Relaxed structures from a DFT study of S on Si's site next to interstitial Ni in Si (Fd-3m)

They can include metastable forms, forms that only their symmetry keeps from distorting, and reference structures, such as a clean host or a free molecule. Many lattices were held, and may come from another functional. Learned potentials proposed many of the starting structures, and made any amorphous part.

A supercell with the defect (1 Ni, 1 S and 63 Si atoms, charge +2), relaxed in r2SCAN:
65
Lattice="10.8884 0 0 0 0 10.8885 0 -10.8885 0" pbc="T T T"
Si 3.42 -2.048 0.647
Si 0.644 -10.175 0.684
Si 6.136 -10.216 0.664
Si 3.411 -7.483 0.687
Si 8.839 -7.478 0.675
Si 0.696 -4.772 0.667
Si 6.116 -4.77 0.689
Si 8.852 -2.039 0.677
Si 4.786 -8.854 2.017
Si 2.022 -6.138 2.041
Si 7.484 -6.125 2.038
Si 10.202 -3.447 2.019
Si 2.089 -0.651 1.975
Si 7.497 -0.676 2.025
Si 10.186 -8.828 2.051
Si 4.757 -3.38 2.05
Si 0.523 -1.883 3.25
Si 3.401 -10.174 3.407
Si 8.815 -10.185 3.395
Si 0.677 -7.495 3.407
Si 6.126 -7.494 3.392
Si 3.453 -4.847 3.382
Si 8.836 -4.769 3.405
Si 6.158 -2.049 3.385
Ni 2.574 -1.62 4.166
Si 10.198 -6.135 4.74
Si 4.805 -0.674 4.713
Si 2.036 -8.838 4.771
Si 7.469 -8.84 4.767
Si 4.786 -6.158 4.786
S 2.141 -3.621 4.833
Si 7.492 -3.406 4.76
Si 10.162 -0.636 4.778
Si 0.679 -10.202 6.122
Si 3.401 -7.498 6.132
Si 8.844 -7.494 6.142
Si 6.144 -4.778 6.114
Si 8.832 -2.038 6.116
Si 6.107 -10.194 6.154
Si 0.638 -4.826 6.175
Si 3.5 -1.96 6.245
Si 10.209 -8.853 7.489
Si 4.753 -8.839 7.506
Si 2.064 -6.141 7.503
Si 7.492 -6.128 7.49
Si 4.793 -3.449 7.496
Si 10.213 -3.363 7.479
Si 2.018 -0.656 7.513
Si 7.484 -0.679 7.483
Si 8.843 -10.209 8.847
Si 8.856 -4.772 8.841
Si 6.134 -2.043 8.841
Si 3.404 -10.2 8.867
Si 0.666 -7.496 8.854
Si 6.128 -7.485 8.853
Si 3.403 -4.771 8.859
Si 0.685 -2.041 8.864
Si 2.045 -8.837 10.22
Si 7.492 -8.843 10.203
Si 4.769 -6.127 10.211
Si 10.211 -6.125 10.205
Si 2.048 -3.405 10.202
Si 7.491 -3.403 10.207
Si 4.781 -0.68 10.191
Si 10.207 -0.678 10.208

A supercell with the defect (1 Ni, 1 S and 63 Si atoms, charge +2), relaxed in HSE06:
65
Lattice="10.8884 0 0 0 0 10.8885 0 -10.8885 0" pbc="T T T"
Si 3.417 -2.046 0.648
Si 0.642 -10.17 0.68
Si 6.136 -10.217 0.664
Si 3.411 -7.484 0.688
Si 8.838 -7.477 0.675
Si 0.696 -4.774 0.665
Si 6.113 -4.768 0.692
Si 8.853 -2.039 0.677
Si 4.786 -8.853 2.017
Si 2.022 -6.138 2.041
Si 7.483 -6.123 2.038
Si 10.2 -3.45 2.016
Si 7.497 -0.676 2.026
Si 2.084 -0.643 1.967
Si 10.185 -8.826 2.051
Si 4.753 -3.377 2.054
Si 0.526 -1.888 3.249
Si 3.401 -10.173 3.403
Si 8.815 -10.186 3.395
Si 0.676 -7.496 3.407
Si 6.125 -7.493 3.393
Si 3.449 -4.844 3.389
Si 8.836 -4.769 3.406
Si 6.157 -2.047 3.388
Ni 2.568 -1.625 4.165
Si 10.199 -6.134 4.74
Si 4.808 -0.668 4.716
Si 2.037 -8.839 4.769
Si 7.47 -8.838 4.768
Si 4.786 -6.157 4.789
S 2.133 -3.614 4.832
Si 7.492 -3.405 4.76
Si 10.163 -0.637 4.777
Si 0.681 -10.205 6.121
Si 3.401 -7.5 6.132
Si 8.848 -7.495 6.141
Si 6.149 -4.781 6.116
Si 8.832 -2.038 6.117
Si 6.109 -10.192 6.155
Si 0.639 -4.824 6.177
Si 3.503 -1.97 6.241
Si 10.211 -8.855 7.488
Si 4.754 -8.838 7.507
Si 2.066 -6.141 7.502
Si 7.495 -6.131 7.491
Si 4.798 -3.454 7.498
Si 10.212 -3.361 7.481
Si 2.02 -0.66 7.511
Si 7.485 -0.679 7.483
Si 8.843 -10.21 8.847
Si 8.856 -4.771 8.842
Si 6.134 -2.043 8.842
Si 3.404 -10.202 8.866
Si 0.667 -7.494 8.851
Si 6.128 -7.484 8.855
Si 3.403 -4.772 8.859
Si 0.684 -2.04 8.865
Si 2.044 -8.835 10.216
Si 7.492 -8.844 10.203
Si 4.77 -6.126 10.212
Si 10.211 -6.126 10.205
Si 2.048 -3.405 10.201
Si 7.49 -3.403 10.208
Si 4.78 -0.681 10.192
Si 10.207 -0.677 10.208

A supercell with the defect (1 Ni, 1 S and 63 Si atoms, charge +2), relaxed in PBEsol:
65
Lattice="10.8884 0 0 0 0 10.8885 0 -10.8885 0" pbc="T T T"
Si 3.421 -2.042 0.644
Si 0.636 -10.173 0.689
Si 6.14 -10.22 0.66
Si 3.412 -7.483 0.691
Si 8.836 -7.477 0.678
Si 0.699 -4.779 0.661
Si 6.108 -4.765 0.694
Si 8.859 -2.043 0.681
Si 4.789 -8.857 2.014
Si 2.022 -6.137 2.045
Si 7.478 -6.121 2.038
Si 10.207 -3.459 2.018
Si 7.503 -0.677 2.024
Si 2.091 -0.646 1.972
Si 10.18 -8.826 2.057
Si 4.75 -3.37 2.057
Si 0.538 -1.903 3.256
Si 3.402 -10.169 3.405
Si 8.816 -10.19 3.4
Si 0.675 -7.495 3.409
Si 6.123 -7.492 3.391
Si 3.446 -4.833 3.388
Si 8.834 -4.771 3.406
Si 6.163 -2.046 3.385
Ni 2.609 -1.599 4.139
Si 10.196 -6.134 4.742
Si 4.809 -0.67 4.71
Si 2.036 -8.838 4.771
Si 7.466 -8.839 4.769
Si 4.78 -6.155 4.787
S 2.119 -3.586 4.824
Si 7.492 -3.405 4.761
Si 10.168 -0.647 4.776
Si 0.686 -10.212 6.116
Si 3.396 -7.495 6.133
Si 8.848 -7.5 6.146
Si 6.151 -4.786 6.113
Si 8.829 -2.037 6.119
Si 6.1 -10.191 6.157
Si 0.631 -4.817 6.178
Si 3.5 -1.974 6.234
Si 10.215 -8.864 7.485
Si 4.747 -8.834 7.509
Si 2.061 -6.136 7.503
Si 7.495 -6.133 7.493
Si 4.797 -3.458 7.491
Si 10.206 -3.36 7.487
Si 2.023 -0.664 7.509
Si 7.482 -0.676 7.483
Si 8.844 -10.211 8.847
Si 8.853 -4.775 8.846
Si 6.133 -2.045 8.836
Si 3.401 -10.202 8.866
Si 0.665 -7.5 8.851
Si 6.126 -7.485 8.855
Si 3.402 -4.77 8.859
Si 0.685 -2.04 8.866
Si 2.043 -8.838 10.224
Si 7.493 -8.843 10.202
Si 4.768 -6.125 10.213
Si 10.209 -6.13 10.205
Si 2.049 -3.404 10.202
Si 7.488 -3.403 10.211
Si 4.783 -0.681 10.185
Si 10.207 -0.68 10.21

A supercell with the defect (1 Ni, 1 S and 63 Si atoms, charge +2), relaxed in RPBE:
65
Lattice="10.8884 0 0 0 0 10.8885 0 -10.8885 0" pbc="T T T"
Si 3.42 -2.044 0.645
Si 0.636 -10.168 0.682
Si 6.14 -10.22 0.66
Si 3.411 -7.482 0.689
Si 8.836 -7.475 0.675
Si 0.698 -4.777 0.662
Si 6.109 -4.764 0.695
Si 8.854 -2.041 0.677
Si 4.79 -8.854 2.012
Si 2.022 -6.138 2.042
Si 7.479 -6.122 2.037
Si 10.198 -3.458 2.013
Si 7.5 -0.677 2.025
Si 2.087 -0.641 1.962
Si 10.181 -8.824 2.054
Si 4.749 -3.372 2.059
Si 0.515 -1.884 3.232
Si 3.404 -10.167 3.402
Si 8.814 -10.186 3.397
Si 0.676 -7.495 3.408
Si 6.126 -7.494 3.391
Si 3.449 -4.843 3.388
Si 8.833 -4.772 3.407
Si 6.162 -2.046 3.387
Ni 2.582 -1.599 4.155
Si 10.194 -6.137 4.742
Si 4.814 -0.665 4.713
Si 2.038 -8.837 4.769
Si 7.468 -8.839 4.769
Si 4.785 -6.159 4.786
S 2.128 -3.618 4.844
Si 7.492 -3.406 4.761
Si 10.164 -0.641 4.774
Si 0.687 -10.21 6.115
Si 3.399 -7.497 6.133
Si 8.847 -7.5 6.145
Si 6.15 -4.785 6.113
Si 8.832 -2.038 6.116
Si 6.106 -10.189 6.159
Si 0.628 -4.829 6.183
Si 3.516 -1.963 6.249
Si 10.215 -8.863 7.484
Si 4.75 -8.835 7.51
Si 2.062 -6.142 7.505
Si 7.495 -6.132 7.493
Si 4.8 -3.459 7.499
Si 10.208 -3.362 7.485
Si 2.023 -0.661 7.511
Si 7.484 -0.679 7.483
Si 8.845 -10.212 8.846
Si 8.854 -4.772 8.845
Si 6.136 -2.045 8.839
Si 3.403 -10.201 8.867
Si 0.665 -7.5 8.852
Si 6.128 -7.483 8.856
Si 3.402 -4.772 8.86
Si 0.686 -2.041 8.864
Si 2.045 -8.836 10.221
Si 7.494 -8.844 10.201
Si 4.769 -6.125 10.214
Si 10.21 -6.128 10.204
Si 2.049 -3.405 10.202
Si 7.488 -3.404 10.211
Si 4.782 -0.682 10.187
Si 10.207 -0.68 10.207
